DFT results

[WC] Ba2Pt4Ga3Sb in C222, Ba-site La, 1 in 6: DOS within ~0.4 eV of EF = 0.424 states/eV per atom
[WC] MgSc2Si2 in P4/mbm: DOS within ~0.4 eV of EF = 0.405 states/eV per atom
[HISS] Ca3Pd2Ag7 in C2/m, neutral interstitial H, 36-atom cell: DOS within ~0.4 eV of EF = 0.304 states/eV per atom
[WC] ScRhCu4 in F-43m, Sc-site Hf, 1 in 4: DOS within ~0.4 eV of EF = 0.626 states/eV per atom
[DFT (LDA)] SnGe3C6 in R3m: DOS within ~0.4 eV of EF = 0.165 states/eV per atom
[r²SCAN+rVV10] CoNi3GeSi3 in Pmm2, Au substituting for Ni (10-fold site), 1 in 12: DOS within ~0.4 eV of EF = 0.194 states/eV per atom
[HISS] Hf2NiSi3 in Fmmm, neutral antisite Si on the Ni sublattice, 36-atom cell: DOS within ~0.4 eV of EF = 0.246 states/eV per atom
[DFT (r2SCAN)] AlB2-type MnB2 in P6/mmm, In substituting for Mn, 1 in 8: DOS within ~0.4 eV of EF = 0.243 states/eV per atom, spin polarisation in the vicinity of the Fermi level = -20.88 %, net μ_spin per cell = 3.29 μ_B, largest atomic spin magnetic moment = 3.427 μ_B
[DFT (r2SCAN)] K3N (potassium nitride) in P6_3/mcm, N-site S, 1 in 6: DOS within ~0.4 eV of EF = 0.779 states/eV per atom
[DFT (r2SCAN)] Pt5Cu3 in P1: DOS within ~0.4 eV of EF = 0.816 states/eV per atom
[rev-vdW-DF2] Ta3MoS7Se in R3m, neutral Ta vacancy defect (site 3 of 3), 36-atom cell: DOS within ~0.4 eV of EF = 0.527 states/eV per atom
[optB88-vdW] La4Te2SeS in P2/m, Cl substituting for Se, 1 in 4 (remark: doubtful: the average over energy may be far from the value at the Fermi level itself, and can even change the other way): DOS within ~0.4 eV of EF = 0.479 states/eV per atom